detailed balance with unit sticking on rev-vdW-DF2 run on RhCp(CO)2 adsorbed on Rh(111) (remark: this method missed its lab check on binding energies) finished: log10 of the rate constant for desorption in s⁻¹ at 200 °C = -15.1, log10 of the rate constant for desorption in s⁻¹ at 300 °C = -9.4, log10 of the rate constant for desorption in s⁻¹ at 400 °C = -5.4
PBE0-D3(BJ) on r2SCAN+rVV10 geometries run on amorphous Al2O3, reaction Al-O + HF → Al-F + H-O of one molecule with one Al-O bond, at one 1.74 Å bond picked as typical, with the attacked Al bonded to 4 O, and the leaving O to 3 Al at angles of 114° and 116° to the bond (remark: a learned potential made the glass) finished: computed supercell bandgap at the Γ point prior to insertion of the molecule = 6.40 eV
r²SCAN run on N on O's site in amorphous In-Ga-Zn oxide (In:Ga:Zn = 1:4:1), at an O site originally bonded to Ga at 1.80 Å, Ga at 1.81 Å, Ga at 2.03 Å, Fermi level at the conduction band minimum, against ½N2 and ½O2 (remark: a learned potential made the glass; not checked against measurements, and a related check on crystals missed; one site in one model) finished: formation energy of the defect in the -1 charge state = 4.35 eV
HSE run on α-quartz SiO2, B(Si)–F(i) pair, charge -1, spin 1/2, about C1 symmetry, nucleus: O with 2 Si at 1.66 to 1.84 Å, part of the defect and with the most spin finished: isotropic part of the ¹⁷O hyperfine tensor = -10.6 MHz, ¹⁷O anisotropic HFCC A_aniso (A∥ = A_iso + 2A_aniso) = -86.7 MHz, integrated spin magnetization in the atom's Voronoi volume = 0.512 electrons, local s-channel spin population (PAW-sphere projection) = 0.006 electrons, site-projected net spin of p character (PAW sphere) = 0.442 electrons
r2SCAN+rVV10//rev-vdW-DF2 run on the reaction SiHBr2* → SiBr2* + H* on Si-terminated tetragonal WSi2(112) (remark: not checked against measurements) finished: reaction energy at infinite separation of the adsorbed species = -0.46 eV
LAK on r2SCAN geometries run on amorphous ternary oxide containing indium and zinc in a mole ratio of 1 to 5, H atom (neighbours Zn at 1.81 Å (which has 4 O), In at 2.05 Å (5 O); nearest O at 2.29 and 2.46 Å) with the most spin in its sphere at interstitial H (charge 0; as H on metal; nearest metals Zn at 1.8 Å, In at 2.0 Å, Zn at 2.8 Å, Zn at 2.9 Å and Zn at 3.0 Å) (remark: a learned potential made the glass; the structure isn't a minimum in HSE06; this form is never the stable one in HSE06) finished: isotropic hyperfine coupling a_iso(¹H) = 832 MHz, ¹H hyperfine interaction along the principal axis of weakest coupling = 828 MHz, second-strongest principal hyperfine coupling to the hydrogen-1 nucleus = 831 MHz, largest-magnitude principal value of the ¹H hyperfine tensor = 837 MHz
ωB97M-V//ωB97X-D3(BJ) run on formation of the CdBr⁺/Br⁻ ion pair in electron collisions with free CdBr2 molecules (remark: not checked against measurements) finished: minimum energy thermochemically required for the reaction at 0 K = 8.54 eV
HSE run on interstitial H near a-SiO2 on a-InGaZnO4, model 2, distance to interface 2 = 3.5 Å, in a-InGaZnO4, CN(O) = 1 at q = +1, CN(Ga) = 1 and CN(In) = 1 at q = -1 (remark: one site in one model; its depth differs with its charge) finished: integrated spin density in charge state +1 = 0.00 μB, nearest-neighbor distance of the H atom, to O, charge state +1 = 1.001 Å, net atomic charge on the H atom from IAO population analysis, charge state +1 = 0.37 e
r2SCAN+rVV10 run on anatase TiO2 co-doped with 1 Ca on Ti and 2 F on O sites per 16 formula units, lowest-energy arrangement identified, zero stress, space group P-4m2 (remark: not checked against measurements) finished: ⟨Ti–X⟩ bond length = 1.935 Å, effective CN of Ti atoms = 5.8, ⟨Ca–X⟩ bond length = 2.290 Å, effective CN of Ca atoms = 6
r2SCAN+rVV10//rev-vdW-DF2 run on CO-precovered Ru(0001) (9.8 CO per nm²) with adsorbed HCO, surface cell area 1.02 nm² (remark: the same calculation in rev-vdW-DF2 missed its lab check on clean surfaces; an adsorbed state may be short-lived) finished: adsorption energy difference from the bare surface (positive if weaker) = 0.26 eV
DFT-LDA run on rutile TiO2 with 3 Hf for Ti in 8 formula units, one quasi-random cell, stress-free, space group Imm2, the ideal rutile cell's axes a ≤ b (remark: the same calculation in PBEsol on the r2SCAN+rVV10 structure missed its lab check) finished: ε∞ along a = 6.02, ε∞ (E ∥ b) = 6.02, ε∞ along c = 7.08
r²SCAN run on the MnP-type NiSi(010) / CsCl-type RhAl(110) junction, listed from the bottom up, matched at 4:9 surface cells, strained by up to 2.1%, each crystal's close-packed rows turned from the last one's by 9° (remark: this method missed its lab check; an idealized interface) finished: adhesion energy of RhAl on NiSi = 3.04 J m-2
r²SCAN run on amorphous In-Ga-Zn-O (In:Ga:Zn = 10:1:1), O atom (bonded to 4 In; 3.85 Å from the defect) at interstitial H (charge -1; as a hydroxyl; nearest metals In at 2.6 Å, Ga at 2.7 Å, In at 2.7 Å, In at 3.1 Å and Zn at 3.2 Å) (remark: not checked against measurements; a learned potential made the glass; metals trap two of the electrons, and in HSE06 such forms are almost never as stable as charge +1; includes a lasting rearrangement of the glass; without the cell's charged background, about 0.2 eV higher per unit of positive charge; with the core hole its sign may differ) finished: initial-state O 1s core-level shift (CLS) from the mean O binding energy in the defect-free film = 0.01 eV, O 1s BE shift (initial state only, same atom, defective minus pristine) = -0.17 eV
HISS run on a Ga dangling bond (backed by three N) near the interface of Al2O3 on Al0.25Ga0.75N(0001), 0.9 Å into the Al0.25Ga0.75N from interface 1, the Ga face, (0001), of Al0.25Ga0.75N against Al2O3, total charge +1, reaction: Ga-H + H on an anion → bare Ga + H2 (remark: one path at one site in one model; not checked against measurements) finished: energy of the initial structure minus the summed energies of a lone neutral dangling bond, a gas-phase H2 molecule and a hole at the Al0.25Ga0.75N VB maximum = -3.14 eV, saddle-point energy referenced to the lone neutral dangling bond, a free H2 molecule and a hole at the Al0.25Ga0.75N VBM = -2.95 eV, E_final − [E(isolated DB⁰) + E(H2, gas) + E(h⁺ at Al0.25Ga0.75N VBM)] = -3.23 eV
DD-PBE0 on HSE06 geometries run on baddeleyite-type HfO2, As(O) center, charge 0, spin 1/2, on the O site with 3 Hf at a mean 2.08 Å, about C1 symmetry, nucleus: Hf with 6 O at 2.06 to 2.28 Å and 1 As at 2.50 Å, 2.5 Å from the atom with the most spin (remark: this charge is never the stable one) finished: integrated spin magnetization in the atom's Voronoi volume = 0.069 electrons
CCSD(T)//ωB97X-D3(BJ) run on gas-phase dissociative electron attachment e⁻ + TiCpF → TiCp⁻ + F (remark: not checked against measurements; a ground state's spin is unsure) finished: minimum energy thermochemically required for the reaction at 0 K = 6.21 eV
rev-vdW-DF2 run on adsorbed SiH4 on Sc–Si-terminated ScSi(010) (lattice constants ordered c < a < b) finished: adsorption-induced change in zero-point energy = -0.01 eV, q_ads (Bader) = -0.95 e, work-function difference between the surface with and without the adsorbate, one adsorbate per 1.16 nm² = 0.86 eV, upper end of the adsorbate's harmonic vibrational spectrum = 2076 1/cm
optB88-vdW//rev-vdW-DF2 run on the reaction CH3C(CH2)N* + O* → CH3C(CH)N* + OH* on Mo(321) (remark: the same calculation in rev-vdW-DF2 missed its lab check) finished: activation energy Ea (reference: reactants adsorbed separately) = 1.17 eV
rev-vdW-DF2 run on CH3CCH* on Al-terminated Al3Ti(110) finished: adsorption-induced change in zero-point energy = 0.04 eV, q_ads (Bader) = -2.40 e, work-function difference between the surface with and without the adsorbate, one adsorbate per 1.4 nm² = -0.25 eV, upper end of the adsorbate's harmonic vibrational spectrum = 2967 1/cm
HSE06 (relaxed in HSE06) run on interstitial O2 molecule in amorphous In-Ga-Zn oxide (In:Ga:Zn = 3:1:2), avg. of sites next to voids, EC − EF = 0, ref. O2(g) (remark: a learned potential made the glass; not checked against measurements, and a related check on crystals missed; without dispersion) finished: formation energy of the defect in the 0 charge state = 1.28 eV, formation energy of the defect in the -1 charge state = 0.64 eV, formation energy of the defect in the -2 charge state = 0.29 eV
r²SCAN run on Al3Sc in Pm-3m, free-standing 1.89 nm thick (111) film, 8 atomic layers, with 3.5 O atoms/nm² adsorbed in an ordered layer on the top face, 300 K, current along [1-21] (remark: not checked against measurements) finished: ballistic conductance per unit width = 8.22 G₀/nm, area-normalized ballistic conductance = 0.337 ×10¹⁵ S/m², ballistic G/A as a fraction of the bulk value = 0.600, σ/σ_bulk in the constant relaxation time approximation with τ = τ_bulk = 0.327, ballistic conductance ratio G/G_clean (same crystallographic direction) = 0.891
rev-vdW-DF2 run on reaction MoCp2(NH)* → MoCp(NH)* + (Cp)* on Mo/N-terminated β-Mo2N(001) (remark: this method puts whole depositions too far uphill; the program warned about an electronic state) finished: reaction energy at infinite separation of the adsorbed species = -0.93 eV
HSE run on cassiterite (SnO2), In(Sn)–H(i) pair, lowest-energy structure taken separately for each charge (remark: the supercell may bias an open shell's anisotropy; not checked against measurements) finished: Fermi level above EV at which the stable charge state changes between +1 and 0, for a hydrostatic volume change of -1.5% = 0.233 eV, Fermi level above EV at which the stable charge state changes between +1 and 0, for a hydrostatic volume change of +1.5% = 0.277 eV, CTL (+1/0) referenced to the valence band edge, -2% in-plane biaxial strain on (001) = 0.237 eV, CTL (+1/0) referenced to the valence band edge, +2% in-plane biaxial strain on (001) = 0.286 eV, thermodynamic transition level (+1/0) relative to the valence band maximum, uniaxial stress along [100] giving -1% strain, energetically preferred orientation = 0.256 eV, thermodynamic transition level (+1/0) relative to the valence band maximum, uniaxial stress along [100] giving +1% strain, energetically preferred orientation = 0.261 eV
r²SCAN run on polar orthorhombic (Pca21) Hf0.5Zr0.5O2 with Y on 3.12% of the cation sites and H on 1.56% of the anion sites, unstressed, disorder represented by a single Zr16Hf15YO63H quasirandom cell (remark: not checked against measurements) finished: a-axis lattice parameter = 5.270 Å, cell parameter b = 5.059 Å, lattice constant c = 5.089 Å